r²SCAN run on Ti₂ZrN₃ [P3̄m1, trigonal] finished: electronic DOS in a window of about ±0.4 eV centered on the Fermi energy = 0.378 states/eV per atom
r2SCAN+SOC run on La3Bi2Te [Immm], neutral H interstitial, 30-atom cell finished: electronic DOS in a window of about ±0.4 eV centered on the Fermi energy = 0.379 states/eV per atom
r²SCAN run on ZnAuLaAs₂ [P3m1, trigonal], Cd_Zn defect, substituted fraction x = 1/9 finished: electronic DOS in a window of about ±0.4 eV centered on the Fermi energy = 0.079 states/eV per atom
PBEsol run on Hf₂Ge [I4/mcm, tetragonal], Li_Ge defect, substituted fraction x = 1/8 finished: electronic DOS in a window of about ±0.4 eV centered on the Fermi energy = 0.619 states/eV per atom